Computed values

cubic CoRhReSi in F-43m, same cell size and shape as MnRhCoSi | PBEsol+SOC | net magnetization: 0.30 μB/atom